First-principles data

Formula	Method	Remark	Migration barrier of the pair of substitutional Al and a vacancy on Ir sites (along [1-10]) [eV]	Migration barrier of the pair of substitutional Al and a vacancy on Ir sites (along [33-2]) [eV]
Al diffusion along the Σ11 [1-10] symmetric tilt boundary with a (113) boundary plane in fcc Ir	r2SCAN meta-GGA	this method missed its lab check	1.30	2.47